Calculated properties

Within LAK on r2SCAN geometries, a Zn atom (bonded to 4 O at 1.93 to 2.01 Å) (the higher in coupling of 2 such) in a-InGaZnO (In:Ga:Zn = 1:1:4) (pristine structure from quench run 1) (remark: such values missed their lab check; a learned potential made the glass) is found to have a C_Q (e²qQ/h) of ⁶⁷Zn of 16.7 MHz.
A Zn atom (bonded to 4 O; 3.40 Å from the defect) at an O vacancy holding one H (charge +1; as H on metal; the missing O was bonded to 2 In and 1 Ga; nearest metals Ga at 1.8 Å, In at 2.3 Å, In at 2.4 Å, Ga at 3.3 Å and Zn at 3.4 Å) in a-InGaZnO4 at a low density of 4.75 g/cm³ was studied in DFT (r2SCAN) (remark: such values missed their lab check; a learned potential made the glass), where its C_Q (e²qQ/h) of ⁶⁷Zn equals 43.5 MHz and its η (EFG) equals 0.43.
A Zn atom (bonded to 4 O; 3.51 Å from the defect) at an O vacancy (charge 0; the missing O was bonded to 1 In and 3 Zn; nearest metals Zn at 1.7 Å, In at 1.9 Å, Zn at 2.1 Å, Zn at 2.4 Å and Zn at 3.2 Å) in non-crystalline In-Zn oxide of metal composition In:Zn = 1:3 was studied in HSE06 on r2SCAN geometries (remark: such values missed their lab check; a learned potential made the glass; it may ionize in a larger cell; the sign means little, as η is near 1), where its C_Q (e²qQ/h) of ⁶⁷Zn equals 18.4 MHz.
Within LAK on r2SCAN geometries, a Zn atom (bonded to 4 O at 1.92 to 2.25 Å) in non-crystalline Ga-Zn oxide of metal composition Ga:Zn = 1:1 (pristine structure from quench run 2) (remark: such values missed their lab check; a learned potential made the glass) is found to have a C_Q (e²qQ/h) of ⁶⁷Zn of 30.2 MHz.
A Zn atom (bonded to 4 O; 2.57 Å from the defect) at interstitial H (charge -1; as H on metal; nearest metals Zn at 1.6 Å, Zn at 1.6 Å, Zn at 2.6 Å, Zn at 2.8 Å and Zn at 3.5 Å) in non-crystalline Ga-Zn oxide of metal composition Ga:Zn = 1:2 was studied in DFT (r2SCAN) (remark: such values missed their lab check; a learned potential made the glass; usually not the lowest form at this charge; includes a lasting rearrangement of the glass), where its C_Q (e²qQ/h) of ⁶⁷Zn equals 22.8 MHz and its η (EFG) equals 0.56.
A Zn atom (bonded to 4 O; 3.76 Å from the defect) at interstitial H (charge -1; as H on metal; nearest metals Zn at 1.7 Å, Zn at 1.7 Å, Ga at 2.8 Å, Zn at 3.0 Å and In at 3.1 Å) in amorphous In-Ga-Zn oxide (In:Ga:Zn = 5:1:6) was studied in LAK on r2SCAN geometries (remark: such values missed their lab check; a learned potential made the glass; usually not the lowest form at this charge), where its C_Q (e²qQ/h) of ⁶⁷Zn equals 25.7 MHz.
Within HSE06 on r2SCAN geometries, a Zn atom (bonded to 4 O; 3.88 Å from the defect) at an O vacancy holding one H (charge -1; as H on metal; the missing O was bonded to 1 Ga and 3 Zn; nearest metals Zn at 1.4 Å, Zn at 1.4 Å, Zn at 1.6 Å, Zn at 3.4 Å and Zn at 3.4 Å) in a-InGaZnO (In:Ga:Zn = 1:3:6) (remark: such values missed their lab check; a learned potential made the glass; metals trap two of the electrons, and in HSE06 such forms are almost never as stable as charge +1) is found to have a C_Q (e²qQ/h) of ⁶⁷Zn of 19.4 MHz.
A Zn atom (bonded to 4 O; 2.53 Å from the defect) at interstitial H (charge -1; as a hydroxyl; nearest metals Zn at 2.5 Å, Zn at 2.6 Å, Zn at 2.7 Å, In at 2.8 Å and Zn at 3.0 Å) in non-crystalline In-Zn oxide of metal composition In:Zn = 1:1 was studied in LAK on r2SCAN geometries (remark: such values missed their lab check; a learned potential made the glass; it may ionize in a larger cell; metals trap two of the electrons, and in HSE06 such forms are almost never as stable as charge +1; includes a lasting rearrangement of the glass), where its C_Q (e²qQ/h) of ⁶⁷Zn equals 17.2 MHz.
A Zn atom (bonded to 4 O and 1 H; to 4 O without the defect; 1.75 Å from the defect) at interstitial H (charge -1; as H on metal; nearest metals Zn at 1.6 Å, Zn at 1.7 Å, Ga at 2.8 Å, Zn at 3.3 Å and Ga at 3.3 Å) in a-InGaZnO (In:Ga:Zn = 2:1:2) was studied in DFT (r2SCAN) (remark: such values missed their lab check; a learned potential made the glass; usually not the lowest form at this charge), where its C_Q (e²qQ/h) of ⁶⁷Zn equals 21.3 MHz and its η (EFG) equals 0.27.
A Zn atom (bonded to 5 O at 1.93 to 2.32 Å) in amorphous In-Ga-Zn oxide (In:Ga:Zn = 3:1:2) (defect-free, quenched sample 7) was studied in HSE06 on r2SCAN geometries (remark: such values missed their lab check; a learned potential made the glass), where its C_Q (e²qQ/h) of ⁶⁷Zn equals 21.9 MHz.
Within DFT (r2SCAN), a Zn atom (bonded to 4 O at 1.94 to 2.07 Å) in a-InGaZnO (In:Ga:Zn = 2:1:1) (pristine structure from quench run 5) (remark: such values missed their lab check; a learned potential made the glass) is found to have a C_Q (e²qQ/h) of ⁶⁷Zn of 18.4 MHz and a η (EFG) of 0.65.
A Zn atom (bonded to 5 O at 1.99 to 2.18 Å) in a-InGaZnO (In:Ga:Zn = 1:1:2) (pristine structure from quench run 3) was studied in r2SCAN with semicore states (remark: such values missed their lab check; a learned potential made the glass), where its C_Q (e²qQ/h) of ⁶⁷Zn equals 24.1 MHz.
Within LAK on r2SCAN geometries, a Zn atom (bonded to 4 O; 2.59 Å from the defect) (the lower in coupling of 2 such) at interstitial H (charge -1; as a hydroxyl; nearest metals Zn at 2.3 Å, Zn at 2.3 Å, In at 2.5 Å, Zn at 2.6 Å and Zn at 2.6 Å) in non-crystalline In-Zn oxide of metal composition In:Zn = 1:5 (remark: such values missed their lab check; a learned potential made the glass; it may ionize in a larger cell; metals trap two of the electrons, and in HSE06 such forms are almost never as stable as charge +1; includes a lasting rearrangement of the glass) is found to have a C_Q (e²qQ/h) of ⁶⁷Zn of -17.7 MHz.
Within LAK on r2SCAN geometries, a Zn atom (bonded to 3 O; to 4 O without the defect; 2.62 Å from the defect) at an O vacancy holding one H (charge +1; as H on metal; the missing O was bonded to 2 In and 2 Zn; nearest metals In at 2.0 Å, Zn at 2.2 Å, In at 2.3 Å, Zn at 2.6 Å and In at 3.4 Å) in a-InGaZnO (In:Ga:Zn = 4:2:3) (remark: such values missed their lab check; a learned potential made the glass) is found to have a C_Q (e²qQ/h) of ⁶⁷Zn of 55.6 MHz.
Within r2SCAN with semicore states, a Zn atom (bonded to 4 O at 1.92 to 2.00 Å) in a-InGaZnO (In:Ga:Zn = 3:1:1) (pristine structure from quench run 2) (remark: such values missed their lab check; a learned potential made the glass) is found to have a C_Q (e²qQ/h) of ⁶⁷Zn of -16.8 MHz.
A Zn atom (with a share of the trapped electrons; neighbours O at 1.97, 2.02 and 2.04 Å; nearest metal Zn at 2.51 Å; 1.67 Å from the defect) at an O vacancy (charge 0; the missing O was bonded to 2 In and 2 Zn; nearest metals Zn at 1.7 Å, Zn at 1.8 Å, In at 2.4 Å, In at 2.7 Å and Zn at 2.7 Å) in amorphous In-Ga-Zn oxide (In:Ga:Zn = 5:1:3) was studied in HSE06 on r2SCAN geometries (remark: such values missed their lab check; a learned potential made the glass), where its C_Q (e²qQ/h) of ⁶⁷Zn equals -10.7 MHz and its η (EFG) equals 0.10.
Within HSE06 on r2SCAN geometries, a Zn atom (bonded to 3 O and 1 H; to 4 O without the defect; 1.71 Å from the defect) at an O vacancy holding two H (charge 0; as two H on metals; the missing O was bonded to 2 Ga and 1 Zn; nearest metals Ga at 1.7 Å, Zn at 1.9 Å, Ga at 2.9 Å, Zn at 3.4 Å and Zn at 3.6 Å) in non-crystalline Ga-Zn oxide of metal composition Ga:Zn = 1:5 (remark: such values missed their lab check; a learned potential made the glass; includes a lasting rearrangement of the glass) is found to have a C_Q (e²qQ/h) of ⁶⁷Zn of 12.6 MHz.